Computed values

[r2SCAN] HfZrO4 (Pc), C on O's site next to interstitial H, an ordered alloy, in its lowest form at each charge (remark: its two charges lie on unlike sites or axes; not checked against measurements): (−/+) defect level above the top of the valence band = 2.11 eV, rate of change with pressure of ET − EV for the (+1/-1) level = 2 meV/GPa, pressure dependence of the (+1/-1) level depth below EC, d(EC − ET)/dP = 11 meV/GPa
[HSEsol] B1 MgO, fluorine-vacancy pair (F_O–V_Mg), ground-state structure at each charge state q (remark: the supercell may bias an open shell's anisotropy; not checked against measurements): lowest eigenvalue of the elastic dipole tensor in charge state +1, with the Fermi level at the VBM (positive for lattice expansion) = 0.9 eV, P2 (principal elastic dipole components ordered P1 ≤ P2 ≤ P3, positive = expansive), q = +1, EF = E_VBM = 2.7 eV, largest eigenvalue of the defect force-dipole tensor at charge +1, with the Fermi level at the valence band edge (positive when the defect expands the lattice) = 3.0 eV
[r2SCAN+rVV10] MFM capacitor at 0 V (ferroelectric: tetragonal P4mm BaTiO3 (001), both electrodes: Ag (001)), 17 cation planes thick, ending in BaO, fcc Ag strained to fit the film, abrupt single-domain model (remark: not checked against measurements; sensitive to the k-mesh): electric flux density D at mid-thickness of the film = 22.0 μC/cm2
[PBE0-D3(BJ)] gas-phase reaction Cu(hfac)2(OH2) → Cu(hfac)2 + H2O, hfac: hexafluoroacetylacetonato (remark: this method missed its lab check): bond-breaking enthalpy at 298 K = 32.9 kJ mol⁻¹, entropy of reaction, ΔS_rxn (T = 298 K, P = 1 bar) = 112 J/(mol K)
[ωB97M-V/SMD//B3LYP-D4] SiGe cluster model Ge(SiH3)(OH)2-H undergoing Ge-H oxidation by H2O2 in water, single-step oxidation in 1 M etchant, 3 extra water molecules treated explicitly (remark: this method missed its lab check; B3LYP-D4 and ωB97M-V disagree, so the saddle may be misplaced; probably too high, as this functional overestimates saddles with a long O-O bond; ωB97M-V's barriers for Ge and SiGe are far above those from measured etch rates): gas-phase electronic energy component of the Gibbs free energy of activation at 25 °C = 50.0 kJ mol⁻¹, solvation contribution to the Gibbs free energy of activation (implicit solvent, 25 °C) = 62.6 kJ mol⁻¹, ZPE part of the Gibbs barrier (25 °C) = -3.1 kJ mol⁻¹, thermal enthalpy part of the Gibbs energy barrier at 25 °C = -1.0 kJ mol⁻¹, −TΔS contribution to ΔG‡ at 25 °C = 53.7 kJ mol⁻¹
[DD-RSH-CAM] ferroelectric orthorhombic HfO2, arsenic-for-oxygen substitution, at the 4a Wyckoff position with 3 Hf + 1 O neighbours, average distance 2.21 Å (remark: an unsure finite-size correction; this method missed its lab check): (3+/5+) defect level above the top of the valence band = 3.07 eV, (3+/5+) defect level below the bottom of the conduction band = 4.04 eV
[r2SCAN] cubic Ta (Im-3m), under uniaxial tension along [100], all other stress components relaxed: transverse strain along [010] at 1% tensile strain = -0.4 %, transverse strain along [010] at 2.5% tensile strain = -0.9 %, transverse strain along [010] at 5% tensile strain = -1.8 %, transverse strain along [010] at 7.5% tensile strain = -2.6 %, transverse strain along [010] at 10% tensile strain = -3.4 %, transverse strain along [010] at 12.5% tensile strain = -4.2 %
[r2SCAN-D4/SMD//B3LYP-D4] attack of HF2⁻ on Si(CH2SiH3)F2-CH2SiH3 (a cluster representing SiC or SiCO) with Si–C cleavage in water, associative pathway, 3 additional explicit waters, etchant concentration 1 mol/L (remark: this method missed its lab check): effective activation Gibbs energy at 25 °C (maximum rise above the lowest preceding minimum, reactants included) = 126.2 kJ mol⁻¹, log10(k_Eyring/s⁻¹) per bond at 25 °C with 1 mol/L etchant = -9.3
[r2SCAN+rVV10] short-circuited metal-insulator-metal stack of hexagonal wurtzite AlN(0001) with VO2-terminated SrVO3(001) on both sides, single-domain ferroelectric 8 cation planes thick, misfit taken up by straining cubic perovskite SrVO3, abrupt interfaces (remark: not checked against measurements; an electrode reconstructed; sensitive to spin): electric field across the film thickness (negative when opposing the polarisation) = -9.4 MV/cm
[rev-vdW-DF2 on r2SCAN+rVV10 geometries] amorphous Zn2SiO4, reaction Si-O + H2O → Si-OH + H-O of one molecule with one Si-O bond, at one 1.62 Å bond picked for a low transition state, with the attacked Si bonded to 4 O, and the leaving O to 1 Si and 2 Zn at angles of 95° and 142° to the bond (remark: the same calculation in r2SCAN+rVV10 missed its lab check on reaction energies; a learned potential made the glass; other bonds change too; the search is unsure in glasses with a metal; the attacked bond doesn't fully break; includes a lasting rearrangement of the glass): reaction energy ΔE referenced to the isolated molecule and the bare glass, negative if favorable = -0.20 eV
[r2SCAN+rVV10] shorted parallel-plate capacitor made of (0001)-oriented WZ Al0.75Sc0.25N and (111)-oriented, nitrogen-terminated TaN electrodes, 8-cation-layer monodomain film, minority cations ordered in zigzag chains, sharp interfaces, NaCl-type TaN electrodes strained to the film lattice, layer index increasing in the direction of the polarization (remark: not checked against measurements; an electrode reconstructed): out-of-plane polar off-centering of cations relative to anions in cation plane 1 = 0.53 Å, out-of-plane polar off-centering of cations relative to anions in cation plane 2 = 0.56 Å, out-of-plane polar off-centering of cations relative to anions in cation plane 3 = 0.57 Å, out-of-plane polar off-centering of cations relative to anions in cation plane 4 = 0.56 Å, out-of-plane polar off-centering of cations relative to anions in cation plane 5 = 0.56 Å, out-of-plane polar off-centering of cations relative to anions in cation plane 6 = 0.56 Å
[harmonic transition-state theory on rev-vdW-DF2] reaction AlH(N(CH3)2)* → Al(N(CH3)2)* + H* on Al-terminated RuAl(100) (remark: this method missed its lab check on barriers): lg(k_fwd/s⁻¹) at 200 °C = 3.7, lg(k_fwd/s⁻¹) at 300 °C = 5.4, lg(k_fwd/s⁻¹) at 400 °C = 6.6, log10(k_rev/s⁻¹) at 300 °C, per site at unit coverages = 10.0